- the reaction HCOOH* → CHOH* + O* on Ir(211) precovered with 9.1 CO per nm², 1.09 nm² cell: optB88-vdW//rev-vdW-DF2 (remark: the same calculation in rev-vdW-DF2 missed its lab check on clean surfaces' barriers; the barrier may be too high, as the path starts above the reactants' lowest state) E_a from the adsorbed reactant 1.51 eV, reverse barrier referenced to the products adsorbed separately 0.44 eV, apparent activation energy relative to the gas-phase reactant 0.82 eV, ΔE_TS relative to the clean surface (gas-phase reference for both) 1.30 eV
- the reaction CH3CH(CH3)NCHCNCH(CH3)CH3* → CH3CH(CH3)NCHCNC(CH3)CH3* + H* on Co/Si-terminated CoSi2(110): RPBE//rev-vdW-DF2 E_a from the adsorbed reactant 1.29 eV
- CH3CH(CH3)OH* → CH3CH(CH2)OH* + H* step on the (0001) facet of Ru precovered with 1.3 DMPD per nm², 1.59 nm² cell, dmpd: 2,4-dimethylpentadienyl: r²SCAN+rVV10//rev-vdW-DF2 (remark: the same calculation in rev-vdW-DF2 missed its lab check on clean surfaces' barriers) E_a from the adsorbed reactant 0.62 eV
- loss of one H atom from adsorbed RuH(PF3)2 to the Al/Ru-terminated RuAl(110) surface, leaving Ru(PF3)2* and H*: optB88-vdW//rev-vdW-DF2 (remark: the same calculation in rev-vdW-DF2 missed its lab check; the saddle has no imaginary mode on a rigid slab) E_a from the adsorbed reactant 0.05 eV
- the reaction SiH2Cl2* → SiH2Cl* + Cl* on Ru/Si-terminated CsCl-type RuSi(110) precovered with 2.1 tmm per nm², 0.97 nm² cell, tmm: trimethylenemethane: optB88-vdW//rev-vdW-DF2 (remark: the same calculation in rev-vdW-DF2 missed its lab check on clean surfaces' barriers; the surface itself rearranges; the layer rearranges into a higher form than its reference, and a lower one may exist; an adsorbed state may be short-lived; it may split as it lands; the barrier may be far too high, as the path may not begin at the reactant's lowest pose) E_a from the adsorbed reactant 0.50 eV
- elementary step SiH2I2* → SiHI2* + H* on the Ni/Si-terminated NiSi(111) surface precovered by 1.9 acac nm⁻², 1.54 nm² cell, acac: acetylacetonate: RPBE//rev-vdW-DF2 (remark: a lower path may have been missed; the saddle is mainly another motion than the bond's breaking; the reactant is unbound in this method, so this means little) E_a from the adsorbed reactant 0.32 eV
- CH3CN* → CH2CN* + H* on Al-precovered Al/Co-terminated CoAl(110) (14.3 Al/nm²), 0.91 nm² cell: r²SCAN+rVV10//rev-vdW-DF2 (remark: the same calculation in rev-vdW-DF2 missed its lab check on clean surfaces' barriers; the slab's lower magnetic state isn't used) E_a from the adsorbed reactant 1.11 eV, reverse barrier referenced to the products adsorbed separately 1.42 eV, apparent activation energy relative to the gas-phase reactant -0.39 eV, ΔE_TS relative to the clean surface (gas-phase reference for both) 0.62 eV
- reaction Ti(N(CH3)2)2Cl2* → Ti(N(CH3)2)2Cl* + Cl* on Al-terminated Al3Ti(110) precovered with 8.6 C per nm², 1.4 nm² cell: RPBE//rev-vdW-DF2 (remark: the surface itself rearranges; the layer rearranges into a lower form than its reference; it may split as it lands; the layer has a lower arrangement that the search missed; the barrier may be too high, as the path starts above the reactants' lowest state; counts from the reactant's rearranged layer; may include a further rebuilding of the surface; the barrier may be too low, as DFT didn't follow the whole path) E_a from the adsorbed reactant 0.29 eV